First-principles data

With r²SCAN, we obtain for full-Heusler BiAuSr$_2$ a formation energy of -0.98 eV per atom.

With r²SCAN, we obtain for LuMgRuBi (F-43m) a volume of 19.7 Å³ per atom.

With r2SCAN+rVV10, we obtain for BaGa2H2 (P-3m1) a density of 5.39 g/cm³, an energy above competing phases of -95 meV/atom, a cohesive energy of 3.17 eV/atom and a states at Fermi level of 0.04 per eV per atom.

Calculations on potassium hexafluoroiodate(V) (Cmcm) with GGA-PBE yield a net magnetic moment of 0.00 μB per atom.

Calculations on Pt$_5$Mg$_3$O$_8$ (P$\bar{4}$m2) with r²SCAN yield a formation energy of -1.20 eV per atom.

With r2SCAN+rVV10, we obtain for Bi$_2$Ba$_6$AsN (Fm$\bar{3}$m) a density of 5.62 g/cm³, an energy above competing phases of 131 meV/atom and a cohesive energy of 3.68 eV/atom.

Calculations on RuSeS (P2$_1$3) with r²SCAN yield a net magnetic moment of 0.00 μB per atom.

Calculations on KCsSe (Pnma) with r2SCAN+rVV10 yield a calculated band gap of 2.77 eV.

With GGA-PBE, we obtain for carborundum (P$\bar{6}$m2) a net magnetic moment of 0.00 μB per atom.

Calculations on Ca3AsCl3 (Pm-3m) with r²SCAN yield a density of 2.64 g/cm³, an energy above competing phases of -43 meV/atom and a cohesive energy of 4.17 eV/atom.

Calculations on Cu3Te4Cl3 (C2221) with r2SCAN+rVV10 yield a net magnetic moment of 0.00 μB per atom.

Calculations on BaAg4Te3 (Cmcm) with r2SCAN+rVV10 yield a calculated band gap of 0.49 eV.

Calculations on TbPt3Ge4 (R-3m) with the learned potential PET-OMat, at its own relaxed structure and not DFT's yield a volume in a learned potential, at its own relaxed structure of 19.06 Å³ per atom, a formation energy in a learned potential, at its own relaxed structures of -0.611 eV per atom and an energy above rivals in a learned potential, at its own relaxed structures of 76 meV per atom.

Calculations on Rh$_2$MnTi (P4/mmm) with r²SCAN yield a largest atomic moment of 3.97 μB, a magnetisation of 0.99 T, a size of the spin polarisation at Fermi level of 26 % and a lead of parallel spins over the best other order of 14 meV per magnetic atom.

With GGA-PBE, we obtain for SrCdSn (P-62m) a net magnetic moment of 0.00 μB per atom.

Calculations on NpAcO$_4$ (P2$_1$/c) with GGA-PBEsol yield a formation energy of -3.18 eV per atom.

Calculations on KMn2AsS (I4mm) with r2SCAN+rVV10 yield a net magnetic moment of 0.00 μB per atom.

Calculations on Li$_8$SiAs (P$\bar{3}$m1) with GGA-PBE yield a net magnetic moment of 0.00 μB per atom.

With r2SCAN0, we obtain for AlMgCsF$_6$ (Imma) a net magnetic moment of 0.00 μB per atom.

With r2SCAN+U, we obtain for Co$_3$KO$_6$ (C2) a largest atomic moment of 1.05 μB, a magnetisation of 0.00 T and a lead of parallel spins over the best other order of -19 meV per magnetic atom.

Calculations on MgMnV4O6 (P3m1) with r2SCAN+U yield a formation energy of -2.24 eV per atom.

With r²SCAN, we obtain for sodium tribromide (C2/m) a volume of 33.2 Å³ per atom.

With r2SCAN+U, we obtain for Co$_2$NaO$_4$ (Pmm2) a net magnetic moment of 0.00 μB per atom.

As measured, Pb2Pd3S2 (laflammeite, monoclinic) has a density of 9.41 g/cm³ (natural mineral, calculated from X-ray cell). Calculations on laflammeite (Pb$_2$Pd$_3$S$_2$) with r²SCAN yield a density of 8.95 g/cm³, an energy above competing phases of 15 meV/atom, a cohesive energy of 3.89 eV/atom and a states at Fermi level of 0.23 per eV per atom.

Calculations on PtThO (I41/amd) with r²SCAN yield a net magnetic moment of 0.00 μB per atom.

With r²SCAN, we obtain for BaPtP (P-6m2) a shear modulus of 35 GPa and a Young's modulus of 92 GPa.

With GGA-PBE, we obtain for MnCrGeC (P6$_3$mc) a largest atomic moment of 1.45 μB, a magnetisation of 0.27 T, a size of the spin polarisation at Fermi level of 84 % and a lead of parallel spins over the best other order of 16 meV per magnetic atom.

With r2SCAN+rVV10, we obtain for CaFrI$_3$ (P6$_3$/mmc) a density of 4.66 g/cm³ and an energy above competing phases of 13 meV/atom.

With r²SCAN, we obtain for Mo$_2$Ba$_3$O$_5$N$_2$ (Imm2) a formation energy of -2.18 eV per atom.

With r2SCAN+rVV10, we obtain for Hf$_2$HgSrO$_6$ (Imm2) a volume of 13.2 Å³ per atom.

Calculations on Eu2RhPd (P21/m) with r²SCAN yield a formation energy of -0.53 eV per atom.

With r²SCAN, we obtain for Cr$_2$BaH$_4$O (I4mm) a largest atomic moment of 2.43 μB, a magnetisation of 0.00 T and a lead of parallel spins over the best other order of -351 meV per magnetic atom.